Formula  System  Method  Remark  Result
PH$_3$ on the fluorinated MgO(111) surface (bridging F, 13.1 per nm²)  molecular adsorbate, areal density 1.09 nm⁻²  HSE06-D3//r2SCAN+rVV10  not checked against measurements  adsorption energy (negative if bound) -0.24 eV
ZrCl4 adsorbed on Si(100)-(2×1), with one Br on each dimer atom  coverage 0.85 per nm², intact  rev-vdW-DF2//r2SCAN+rVV10  not checked against measurements  adsorption energy (negative if bound) -0.31 eV
SiCl$_4$ adsorbate on delta-Ni$_2$Si(100) indexed with b < a < c, Ni termination, precovered with Cl at 5.7 nm⁻²  1.05 nm² of surface per periodic cell  optB88-vdW//rev-vdW-DF2  the same calculation in rev-vdW-DF2 missed its lab check on clean surfaces  adsorption energy E$_{ads}$ (negative = bound) -0.82 eV; weakening of adsorption relative to the clean surface (positive if weaker) 0.17 eV
Al(CH$_3$)$_3$ on Al$_3$Ti(110) with Al termination and an Br precoverage of 8.6 per nm²  1.4 nm² of surface per periodic cell  rev-vdW-DF2  this method missed its lab check on clean surfaces; the surface itself rearranges; the layer rearranges into a lower form than its reference; an adsorbed state may be short-lived; it may split as it lands; the layer has a lower arrangement that the search missed; may include a further rebuilding of the surface  adsorption energy E$_{ads}$ (negative = bound) -0.47 eV
SiMe3Cl adsorbed on bare zinc-blende ZnS(110)  molecular adsorbate, areal density 0.82 nm⁻²  RPBE-D3//r2SCAN+rVV10  the same calculation in r2SCAN+rVV10 missed its lab check  adsorption energy (negative if bound) -0.57 eV
N$_2$H$_4$ on a suspended single layer of WS$_2$  molecular adsorbate, areal density 0.72 nm⁻²  r2SCAN+rVV10  not checked against measurements  adsorption energy (negative if bound) -0.27 eV
Al(CH$_3$)$_3$(ads) on Ru(10$\bar{1}$5) with an initial acetylacetonate coverage of 1.8 per nm²  1.69 nm² cell, acac: acetylacetonate  rev-vdW-DF2  this method missed its lab check on clean surfaces  adsorption energy E$_{ads}$ (negative = bound) -2.69 eV
BCl$_3$ adsorbed on an amorphous Si$_3$N$_4$ surface carrying 4.3 F and 4.3 NH per nm²  molecular adsorbate, areal density 0.86 nm⁻²  rev-vdW-DF2//r2SCAN+rVV10  not checked against measurements; one small patch, and a learned potential made the glass; the surface is metastable, as it has a lower form  adsorption energy (negative if bound) -0.92 eV
W(CO)$_6$ on the bare platinum (111) surface  molecular adsorbate, areal density 0.94 nm⁻²  rev-vdW-DF2  the same calculation in r2SCAN+rVV10 missed its lab check; at best metastable, as a reacted form is lower in r2SCAN+rVV10  adsorption energy (negative if bound) -2.22 eV
N2 adsorbed on Ir(111) precovered with 1.9 (MeCp) per nm²  1.61 nm² cell  rev-vdW-DF2  this method missed its lab check on clean surfaces  adsorption energy E$_{ads}$ (negative = bound) -0.57 eV
Mo(CO)6 on the (101) surface of α-cristobalite SiO2 carrying 4.9 F atoms per nm²  adsorbed without dissociation, 0.61/nm²  HSE06-D3//r2SCAN+rVV10  not checked against measurements  adsorption energy (negative if bound) -0.55 eV
(CH$_3$)$_3$CNH$_2$ adsorbed on Mo(110) with a precoverage of 2.7 CH$_2$CHCH$_2$ nm⁻²  1.12 nm² of surface per periodic cell  r2SCAN+rVV10//rev-vdW-DF2  the same calculation in rev-vdW-DF2 missed its lab check on clean surfaces  adsorption energy E$_{ads}$ (negative = bound) -1.00 eV; weakening of adsorption relative to the clean surface (positive if weaker) 0.48 eV
Rh(C$_2$H$_4$)$_2$(acac) adsorbed on Rh(211) precovered with 11.2 H per nm²  1.78 nm² cell, acac: acetylacetonate  RPBE//rev-vdW-DF2  the same calculation in rev-vdW-DF2 missed its lab check on clean surfaces  adsorption energy E$_{ads}$ (negative = bound) 0.70 eV; weakening of adsorption relative to the clean surface (positive if weaker) 0.74 eV
CO adsorbed on Si-terminated NbSi2(10-12) precovered with 13.7 Si per nm²  1.53 nm² cell  optB88-vdW//rev-vdW-DF2  the same calculation in rev-vdW-DF2 missed its lab check on clean surfaces; the surface itself rearranges; the layer has a lower arrangement that the search missed  adsorption energy E$_{ads}$ (negative = bound) -1.14 eV; weakening of adsorption relative to the clean surface (positive if weaker) 0.23 eV
InMe3 adsorbed on bare GaP(110)  coverage 0.80 per nm², intact  r2SCAN+rVV10  this method missed its lab check; partly dissociated, with a bond stretched by over 18%; at best metastable, as a reacted form is lower in r2SCAN+rVV10  adsorption energy (negative if bound) -1.64 eV
MoH2Cp2 adsorbed on Si-terminated tetragonal MoSi2(112) precovered with 3.6 N(CH3)2 per nm²  1.65 nm² of surface per periodic cell  RPBE//rev-vdW-DF2  the same calculation in rev-vdW-DF2 missed its lab check on clean surfaces  adsorption energy E$_{ads}$ (negative = bound) 2.19 eV
CH3 adsorbed on Si-terminated PtSi(011) (axes b < a < c) precovered with 3.8 CH2CHCH2 per nm²  1.58 nm² of surface per periodic cell  rev-vdW-DF2  this method missed its lab check on clean surfaces  adsorption energy E$_{ads}$ (negative = bound) -2.57 eV; weakening of adsorption relative to the clean surface (positive if weaker) 0.46 eV
pyridine adsorbed on fluorinated α-Al2O3(1-102), with 8.2 terminal F and 8.2 bridging F per nm²  molecular adsorbate, areal density 0.82 nm⁻²  r2SCAN+rVV10  not checked against measurements; the surface is metastable, as it has a lower form; a bond of the surface opens  adsorption energy (negative if bound) -2.62 eV
SiH$_3$(NiPr$_2$) on fluorinated rutile SnO$_2$(110) (4.7 terminal F and 4.7 bridging F per nm²)  molecular adsorbate, areal density 0.78 nm⁻²  RPBE-D3//r2SCAN+rVV10  not checked against measurements; the gap nearly closes, so it's sensitive to the cell and method; depends on the slab's thickness; at best metastable, as a reacted form is lower in r2SCAN+rVV10  adsorption energy (negative if bound) -1.26 eV
Al(N(CH3)2)3 adsorbed on Al-terminated θ-CuAl2(001) precovered with 2.2 dmap per nm²  1.83 nm² cell, dmap: 1-dimethylamino-2-propoxide  optB88-vdW//rev-vdW-DF2  the same calculation in rev-vdW-DF2 missed its lab check on clean surfaces; the layer rearranges into a higher form than its reference, and a lower one may exist  adsorption energy E$_{ads}$ (negative = bound) -1.35 eV; weakening of adsorption relative to the clean surface (positive if weaker) 1.44 eV
RuF5 adsorbed on Al-terminated RuAl(100) precovered with 14.9 H per nm²  1.07 nm² cell  r2SCAN+rVV10//rev-vdW-DF2  the same calculation in rev-vdW-DF2 missed its lab check on clean surfaces; the layer rearranges into a higher form than its reference, and a lower one may exist  adsorption energy E$_{ads}$ (negative = bound) -10.17 eV
CH$_3$ adsorbed on the mixed aluminum/rhodium-terminated (110) face of RhAl already covered with 5.9 phosphorus atoms per square nanometer  1.01 nm² of surface per periodic cell  r2SCAN+rVV10//rev-vdW-DF2  the same calculation in rev-vdW-DF2 missed its lab check on clean surfaces  adsorption energy E$_{ads}$ (negative = bound) -2.55 eV; weakening of adsorption relative to the clean surface (positive if weaker) -0.65 eV
AlH$_3$(N(CH$_3$)$_3$)* on Al/Ir-terminated IrAl(110) precovered with 2.9 PF$_3$ nm⁻²  1.02 nm² of surface per periodic cell  RPBE//rev-vdW-DF2  the same calculation in rev-vdW-DF2 missed its lab check on clean surfaces; a bond is so stretched that an adsorbate may be little more than its pieces; it may split as it lands  adsorption energy E$_{ads}$ (negative = bound) -2.00 eV; weakening of adsorption relative to the clean surface (positive if weaker) 0.76 eV
O$_3$ on unpassivated amorphous HfO$_2$  molecular adsorbate, areal density 0.84 nm⁻²  RPBE-D3//r2SCAN+rVV10  not checked against measurements; one small patch, and a learned potential made the glass  adsorption energy (negative if bound) -0.85 eV